Simulation summary

| formula | space group | system | functional | remark | result |
|---|---|---|---|---|---|
| LaTiTaO6 | P-31c, no. 163 | +1% biaxial strain in (0001), no Poisson relaxation | PET-OMAD-S (machine-learned potential) | - | strain energy per atom 2.702 meV/atom; average in-plane stress (tensile positive) 2.952 GPa |
| TiGeO4 | Pmc2_1, no. 26 | - | SCAN | doubtful: it includes the strain energy of another functional's geometry | formation energy from the elements -2.53 eV/atom |
| Rb4HCl2Br | P2/m, no. 10 | - | vdW-DF-cx | doubtful | directionally averaged hole effective mass (harmonic mean) 4.648 m_0 |
| Cu2Al2Te3S | C2 | - | DFT-PBEsol | - | mean atomic volume 24.3 Å3/atom |
| zinc-blende beryllium sulphide | - | (110)-plane biaxial strain: -1% | hybrid DFT (HSE06) | without LO-TO splitting | top zone-centre optical mode 598 cm^-1 |
| TeN2 | Fd-3m | on the lattice of WN2 | sX-LDA | - | calculated VBM–CBM gap 0.00 eV |
| CaPdCuGe2 | I-4m2, no. 119 | - | MS-PBEl | - | electronic density of states near the Fermi level (within about 0.2 eV) 0.431 states/eV per atom |
| LiVPtZn | F-43m, no. 216 | - | PET-OMat-S (machine-learned potential) | - | lowest optical phonon frequency at Γ (imaginary shown as negative) 184.3 cm^-1 |
| SnGeMo2O8 | Imm2 | - | TASK | not the ground state | electronic density of states near the Fermi level (within about 0.4 eV) 0.154 states/eV per atom; spin polarization around the Fermi energy 100 %; maximum local spin moment 1.964 μB |
| Ga4Al2As5Sb | P3m1 | - | HLE17 | doubtful: the gap is so narrow that the bands may be crossed or inverted | calculated minimum direct band gap 0.131 eV |
| ordered Zr0.5Ti0.5Se2 | P2/m, no. 10 | (100)-plane biaxial strain: +3% | rVV10 | - | strain energy per atom 15.26 meV/atom; average in-plane stress (tensile positive) 3.299 GPa |
| strontium hafnate (SrHfO3) | Cmcm, no. 63 | +3% biaxial strain in (001), no Poisson relaxation | HSE06+BSE | - | lowest direct exciton binding energy 0.464 eV; BSE refractive index at 589 nm 2.098 |